DFT results

Compound & Symmetry & Case & Theory & Mean transverse strain [%] \\
\hline
AgAl$_5$CuPt & P4mm & uniaxial [001] strain of -0.75% & r2SCAN meta-GGA & 0.223 \\
Fe$_2$Pt$_7$ & P$\bar{3}$1m & uniaxial [0001] strain of +1% & DFT (PBEsol) & -0.298 \\
Fe$_2$O$_9$Sr$_3$Ti & P4/mmm & uniaxial [110] strain of -0.8% & r2SCAN meta-GGA & 0.199 \\
anti-CdI2-type OTi$_2$ & - & uniaxial [0001] strain of -0.5% & r2SCAN meta-GGA & 0.124 \\
B$_2$Co$_3$Sm & P6/mmm & uniaxial [0001] strain of -3.6% & DFT (PBEsol) & 1.651 \\
Al$_3$Hf$_2$Ti$_2$ & P6/mmm & uniaxial [1$\bar{1}$00] strain of +3% & r2SCAN meta-GGA & -0.539 \\
IrO$_{12}$Y$_6$ & R$\bar{3}$ & uniaxial [0001] strain of +4.5% & r2SCAN meta-GGA & -1.153 \\
AlCo$_5$Ga$_4$ & P4/mmm & uniaxial [110] strain of -0.75% & r2SCAN meta-GGA & 0.212 \\
BaLaTi2N5 & P4/mmm & +1.5% uniaxial strain along [001] & r2SCAN meta-GGA & -0.342 \\
GdPd$_2$Si$_2$ & I4/mmm & uniaxial [001] strain of -4.5% & DFT (PBEsol) & 2.110 \\
CaCoRuGe2 & I-4m2 & +2.4% uniaxial strain along [001] & r2SCAN meta-GGA & -0.634 \\
α-B & - & uniaxial [11$\bar{2}$0] strain of -0.8% & HSE06 hybrid DFT & 0.108 \\
In5GaP3Sb3 & P3m1 & -1.2% uniaxial strain along [0001] & r2SCAN meta-GGA & 0.273 \\
CHfN$_3$Ti$_3$ & P4/mmm & uniaxial [110] strain of +1.5% & r2SCAN meta-GGA & -0.335 \\
Ag$_2$As$_2$CaLi$_2$ & R$\bar{3}$m & uniaxial [0001] strain of +1.5% & r2SCAN meta-GGA & -0.121 \\
Co$_2$IrTi$_3$ & P$\bar{3}$m1 & uniaxial [1$\bar{1}$00] strain of +3% & DFT (PBEsol) & -1.115 \\
NbAs & I41md & -1.5% uniaxial strain along [110] & r2SCAN meta-GGA & 0.375 \\
MgZnGeSiAs4 & I-4 & +1.2% uniaxial strain along [110] & HSE06 hybrid DFT & -0.334 \\
GeSeU & I4/mmm & uniaxial [001] strain of +1.5% & DFT (PBEsol) & -0.265 \\
Hf$_3$MgN$_4$ & I4/mmm & uniaxial [001] strain of +0.75% & r2SCAN meta-GGA & -0.125 \\
YSc2S3 & P-3m1 & -1% uniaxial strain along [11-20] & r2SCAN meta-GGA & 0.332 \\
MoNbSe$_4$ & P$\bar{3}$m1 & uniaxial [11$\bar{2}$0] strain of +1.5% & r2SCAN+D3(BJ) & -0.332 \\
Ta$_2$W$_3$ & R$\bar{3}$m & uniaxial [0001] strain of -3% & r2SCAN meta-GGA & 1.062 \\
O$_2$Pb$_2$Se$_2$Zr & I4/mmm & uniaxial [110] strain of +1% & HSE06 hybrid DFT & -0.231 \\